Calculations on a free-standing 0.72 nm thick (100) film of Cu (Fm-3m) (4 atomic layers, with 7.8 Cl atoms/nm² adsorbed in an ordered layer on the top face) with PBEsol on rescaled r2SCAN geometries (remark: this method missed its lab check on elements' work functions) yield a work function Φ averaged over both faces of 4.91 eV. Calculations on Si-H cleavage by H2F3⁻(aq) in SiH(SiH3)2-H (cluster model for Si) (1 M etchant, 3 more waters treated explicitly, associative channel) with r2SCAN-D4/SMD//B3LYP-D4 (remark: this method missed its lab check; the change with temperature is unreliable) yield a log₁₀(k_TST/s⁻¹) per bond (80 °C, [etchant] = 1 M) of 1.7. With DFT-HSE06, we obtain for a nearest-neighbor V_O–Al_Ti pair in rutile TiO2 (charge 0, spin 1/2, about C1 symmetry, nucleus: Ti with 6 O at 1.86 to 2.04 Å, 2.8 Å from the atom with the most spin) (remark: hardly checked against measurements for such a metal; much of the isotropic part may be the PAW potential's error; the orbital term is left out, and may be large) a principal titanium-47 hyperfine parameter closest to zero of 1.45 MHz, an intermediate-magnitude principal value of the ⁴⁷Ti hyperfine tensor of 4.76 MHz, a ⁴⁷Ti hyperfine matrix eigenvalue with the largest absolute value of 9.30 MHz and a core contribution to A_iso(⁴⁷Ti) of 8.55 MHz. With r2SCAN+rVV10, we obtain for ZnMe2 adsorbed on bare Ge(100), with buckled dimers (p(2×2)) (associative (non-dissociative) adsorption at 0.78 nm⁻²) (remark: at best metastable, as a reacted form is lower in r2SCAN+rVV10) a surface deformation energy of 0.02 eV, an adsorbate deformation energy of 0.04 eV, an E_int between the deformed adsorbate and surface of -0.74 eV and a dispersion component of the adsorption energy from the nonlocal correlation functional of -0.31 eV. Calculations on SiMe2(NMe2)2 adsorbed on bare Cu2O(111) (coverage 0.81 per nm², intact) with r2SCAN+rVV10 (remark: not checked against measurements; the surface is metastable, as it has a lower form) yield an adsorption energy E_ads (negative = exothermic) of -1.91 eV. Calculations on gaseous Ga(NEtMe)3 (name: tris(ethylmethylamido)gallium) with binary-encounter-Bethe (BEB) theory on Hartree-Fock orbitals with an ωB97M-V threshold (remark: not checked against measurements) yield a rate coefficient for ionization by electron impact (Maxwell–Boltzmann distribution, k_BT_e = 2 eV) of 9.9e-16 m³/s, a rate coefficient for ionization by electron impact (Maxwell–Boltzmann distribution, k_BT_e = 3 eV) of 6.7e-15 m³/s, a rate coefficient for ionization by electron impact (Maxwell–Boltzmann distribution, k_BT_e = 5 eV) of 4.2e-14 m³/s and a rate coefficient for ionization by electron impact (Maxwell–Boltzmann distribution, k_BT_e = 10 eV) of 2.2e-13 m³/s. Calculations on the reaction chain-C6* → 2 CCC* on Si-terminated MnP-type RhSi(011) (axes b < a < c) (chain-C6: a chain of bare carbon atoms) with harmonic transition-state theory on optB88-vdW//rev-vdW-DF2 (remark: the same calculation in rev-vdW-DF2 missed its lab check on barriers) yield a log₁₀ of the forward rate constant kf (s⁻¹) at 200 °C of -1.2, a log₁₀ of the forward rate constant kf (s⁻¹) at 300 °C of 1.2, a log₁₀ of the forward rate constant kf (s⁻¹) at 400 °C of 2.9 and a log10 kb (s⁻¹ per site, unit coverages) at 300 °C of 9.7. With DFT-r2SCAN, we obtain for an O atom (neighbours Zn at 1.94 Å (which has 5 O), Ga at 2.00 Å (5 O), Zn at 2.05 Å (4 O), In at 2.11 Å (6 O); 2.43 Å from the defect) at interstitial H (charge -1; as H on metal; nearest metals Zn at 1.7 Å, Ga at 1.9 Å, In at 3.0 Å, In at 3.3 Å and Zn at 3.4 Å) in amorphous-phase InGaZnO4 (remark: such values missed their lab check; a learned potential made the glass; usually not the lowest form at this charge) a nuclear quadrupole coupling constant C_Q of ¹⁷O of -2.28 MHz and an EFG tensor asymmetry of 0.67. Calculations on the reaction PtCl2(CO)2(g) + Si2H6(g) → PtSi(s) + SiCl2(g) + 2 CO(g) + 3 H2(g) with ωB97M-V with measured sublimation enthalpies and rev-vdW-DF2's formation energy of the solid (remark: this method missed its lab check) yield a 298 K reaction enthalpy of -1.89 eV. With HISS + transition-state theory with a kT/h prefactor, we obtain for a regular Si-N bond near the interface of Si3N4 on Si(001) (0.5 Å into the Si from interface 1, total charge 0, reaction: Si-N + H2O → Si-OH + H-N) (remark: one path at one site in one model; not checked against measurements) a zero-point-corrected log10 of the reverse reaction rate in s⁻¹ at 125 °C of 2.0 and a zero-point-corrected log10 of the reverse reaction rate in s⁻¹ at 400 °C of 6.7. Calculations on wurtzite ZnO containing 16.7 at.% beryllium relative to total cations (zero pressure, one Zn40Be8O48 SQS) with r2SCAN+rVV10 (remark: this method missed its lab check) yield an ε∞,⊥ of 4.00 and a high-frequency relative permittivity ε∞ along c of 4.09. With PBEsol + Boltzmann transport with a constant mean free path, we obtain for Pt2LaSi2 (P4/nmm, no. 129) (r2SCAN lattice parameters and atomic positions) (remark: the same calculation in r2SCAN missed its lab check; the mean Hall coefficient's sign depends on the scattering that is assumed; so anisotropic that a polycrystal's value can lie far from the mean) an ordinary RH (B ∥ a, B → 0, 295 K) of -1.50 ×10⁻¹⁰ m³/C, an ordinary Hall coefficient R0 in the low-field limit (T = 295 K, H ∥ c, negative for electrons) of 0.972 ×10⁻¹⁰ m³/C and a directionally averaged low-field Hall coefficient R0 at T = 295 K of -0.677 ×10⁻¹⁰ m³/C. With r2SCAN+rVV10, we obtain for Mo(NtBu)2(NMe2)2 adsorbed on bare Co(0001) (coverage 0.68 per nm², intact) (remark: partly dissociated, with a bond stretched by over 18%) a Bader net charge on the adsorbed molecule or its fragments of -0.81 e, a work function shift upon adsorption of -1.55 eV and an absolute Hirshfeld spin moment of the adsorbate of 0.36 Bohr magnetons. With PBE0-D3(BJ), we obtain for gaseous W((CH3)3CN)2(N(CH3)2)2 an electric dipole moment of 0.39 D, an E_HOMO of -5.62 eV, a computed energy gap between the HOMO and LUMO of 5.32 eV, a zero-point energy, E_ZPE of 1094.7 kJ mol⁻¹ and a S° at 298 K of 689 J/(mol K). Calculations on the gas-phase dissociation RuCpH(CO)2⁺ → RuCpH(CO) + CO⁺ with ωB97M-V//ωB97X-D3(BJ) (remark: not checked against measurements) yield a reaction energy for dissociation at 0 K of 8.79 eV. With scalar-relativistic r2SCAN, we obtain for the isolated neutral Mn–Br diatomic system (lowest state found, a positive value means Br is the positive end of the dipole) a dipole moment at R = 0.25 Å of 0.49 D, a dipole moment at R = 0.3 Å of 1.35 D, a dipole moment at R = 0.35 Å of 0.95 D, a dipole moment at R = 0.4 Å of 2.97 D, a dipole moment at R = 0.45 Å of 2.81 D and a dipole moment at R = 0.5 Å of 3.99 D. Calculations on MoO(NH)Cl3* + H* → MoO(NH)Cl2* + HCl* on the Mo/N-terminated β-Mo2N(001) surface with harmonic transition-state theory on r2SCAN+rVV10//rev-vdW-DF2 (remark: the same calculation in rev-vdW-DF2 missed its lab check on barriers; a much lower path may exist; only an estimate, as no saddle converged) yield a log10 of the site-normalized forward rate constant in s⁻¹ at unit coverages, 200 °C of -6.4, a log10 of the site-normalized forward rate constant in s⁻¹ at unit coverages, 300 °C of -2.9 and a log10 of the site-normalized forward rate constant in s⁻¹ at unit coverages, 400 °C of -0.4. With rev-vdW-DF2, we obtain for an ordered monolayer of the amine C4H11N (R-NH2 → RNH2*, R = butyl) on bare Mo(110) (3.58 molecules per nm², 1 per cell) (remark: this kind of calculation missed its lab check) a monolayer height, measured from the uncoated surface's highest atom to the molecules' highest atom with H omitted of 5.3 Å. With scalar-relativistic PBE0, we obtain for an isolated pair of neutral C and Fe atoms (lowest electronic state found, relative to the separate atoms) (remark: not checked against measurements) a V(r = 0.1 Å) of 11115.8 eV, a V(r = 0.125 Å) of 7751.0 eV, a V(r = 0.15 Å) of 5651.4 eV, a V(r = 0.2 Å) of 3239.2 eV, a V(r = 0.25 Å) of 1992.8 eV and a V(r = 0.3 Å) of 1302.9 eV. Calculations on the gas-phase dissociative ionization e⁻ + AlMe2(CH2tBu) → AlMe2⁺ + CH2tBu + 2 e⁻ with r2SCAN-D4//ωB97X-D3(BJ) (remark: not checked against measurements) yield a 0 K thermochemical limit for the reaction of 9.34 eV. With a collision-limit estimate on CCSD(T)//PBE0-D3(BJ), we obtain for the gas-phase reaction ZnMe(CH2tBu) → ZnMe + CH2tBu (remark: not checked against measurements) a log10 of an upper bound on the high-pressure rate constant in s⁻¹ at 200 °C of -15.6, a log10 of an upper bound on the high-pressure rate constant in s⁻¹ at 300 °C of -9.5 and a log10 of an upper bound on the high-pressure rate constant in s⁻¹ at 400 °C of -5.3. Calculations on AlO* → Al* + O* on Ru(0001) with harmonic transition-state theory on optB88-vdW//rev-vdW-DF2 (remark: the same calculation in rev-vdW-DF2 missed its lab check on barriers) yield a log₁₀ of the forward rate constant kf (s⁻¹) at 200 °C of 8.4, a log₁₀ of the forward rate constant kf (s⁻¹) at 300 °C of 9.1, a log₁₀ of the forward rate constant kf (s⁻¹) at 400 °C of 9.6 and a log10 kb (s⁻¹ per site, unit coverages) at 300 °C of 8.4. Calculations on H2O adsorbed on a full inhibitor layer of ethanol (bound by EtOH + OH* → C2H5O* + H2O; 5.9 per nm²) on amorphous HfO2 with 6.7 OH per 100 Å² of surface (10 Pa gas pressure, 1.19 nm² cell) with transition-state theory on r2SCAN+rVV10 (remark: this method missed its lab check on layers' densities and losses; one patch of a glass that a learned potential made; the reference surface relaxed to a lower form) yield a log₁₀ of the equilibrium fractional surface coverage of the undissociated molecule at 250 °C, reactions excluded of -2.0. Calculations on CH3CH(CH3)NCCHNC(C)CH3* dissociation into CH3CH(CH3)NCCHN* and CH3CC* on the Al/Co-terminated CoAl(110) surface with harmonic transition-state theory on RPBE//rev-vdW-DF2 (remark: the program warned about an electronic state) yield a log₁₀ of the forward rate constant kf (s⁻¹) at 200 °C of 4.2, a log₁₀ of the forward rate constant kf (s⁻¹) at 300 °C of 5.9, a log₁₀ of the forward rate constant kf (s⁻¹) at 400 °C of 7.0 and a log10 kb (s⁻¹ per site, unit coverages) at 300 °C of 3.4. Calculations on tetragonal (P42/nmc) Hf0.5Zr0.5O2 with La on 18.8% of the cation sites and compensating vacancies on 4.69% of the O sites (stress-free, one quasi-random Hf13Zr13La6O61 cell) with HSE06 on r2SCAN+rVV10 geometries (remark: not checked against measurements; the tetragonal cell is distorted, and is tetragonal only on average; nearer to cubic than to tetragonal) yield a computed energy band gap (counting any defect levels) of 5.15 eV. Calculations on a nearest-neighbor V_Si–Ga_Si pair in Si (charge 0, spin 1/2, about Cs symmetry, nucleus: Si with 4 Si at 2.36 Å, 5.92 Å from the atom with the most spin) with DFT-HSE06 (remark: the isotropic part lacks core polarization) yield a Si-29 contact hyperfine constant of -10.6 MHz and a silicon-29 dipolar hyperfine coupling constant (A∥ − A_iso)/2 of -1.58 MHz. Calculations on an O atom (bonded to 4 In; 3.99 Å from the defect) at interstitial H (charge -1; as H on metal; nearest metals In at 1.9 Å, In at 2.3 Å, In at 2.7 Å, In at 3.2 Å and Ga at 3.4 Å) in amorphous In-Ga-O with In:Ga = 1:1 with LAK on r2SCAN geometries (remark: such values missed their lab check; a learned potential made the glass; usually not the lowest form at this charge) yield a nuclear quadrupole coupling constant C_Q of ¹⁷O of -2.15 MHz. With DFT-PBEsol, we obtain for a single O adatom on W(110) (remark: the same calculation in r2SCAN+rVV10 missed its lab check on barriers) an adatom migration barrier for hopping in the most favourable direction of 0.561 eV. With DFT-r2SCAN, we obtain for an O atom (neighbours Ga at 1.86 Å (which has 4 O), In at 2.13 Å (5 O), In at 2.21 Å (5 O); 2.43 Å from the defect) at an O vacancy (charge +2; the missing O was bonded to 3 In and 1 Ga; nearest metals In at 2.2 Å, Ga at 2.3 Å, In at 2.3 Å, In at 2.8 Å and Ga at 3.1 Å) in amorphous In-Ga oxide (In:Ga = 3:1) (remark: not checked against measurements; a learned potential made the glass; without the cell's charged background, about 0.2 eV higher per unit of positive charge; with the core hole its sign may differ) an initial-state oxygen 1s core-electron binding energy minus its mean value in the film without defects of 0.62 eV and a ΔEB(O 1s, initial state) with respect to the same site in the defect-free cell of 0.66 eV. Calculations on the electron-induced dipolar dissociation of gaseous IrOCl3 into Cl⁻ and IrOCl2⁺ with ωB97M-V//ωB97X-D3(BJ) (remark: not checked against measurements) yield a 0 K thermochemical limit for the reaction of 8.23 eV. With r2SCAN on HSE06 geometries, we obtain for the Ga_N defect in GaN (charge +3, spin 1/2, about Cs symmetry, nucleus: Ga with 3 N at 1.85 to 1.99 Å and 1 Ga at 2.39 Å, 2.39 Å from the atom with the most spin, mean of 2 alike) (remark: this charge is never the stable one; the isotropic part lacks core polarization; in a test radical the isotropic part was over 25% off the all-electron value) an A_iso(⁶⁹Ga) of 56.4 MHz and a ⁶⁹Ga anisotropic hyperfine parameter b (A∥ = a + 2b) of 17.9 MHz. Calculations on the second saddle point along the reaction path for Ge–O bond rupture by HF in water-solvated Ge(OH)F2-OGe(OH)3 (cluster model for GeO2) (3 further explicit waters, etchant at 1 mol/L, associative path; at this point: Ge-O forms) with ωB97M-V/SMD//B3LYP-D4 yield a Ge–O(leaving group) Wiberg bond index of 0.69, a net atomic charge of the germanium centre from intrinsic atomic orbitals of 1.85 e, an IAO charge q(O) of the leaving atom of -0.94 e and a WBI of the forming Ge–O bond of 0.04.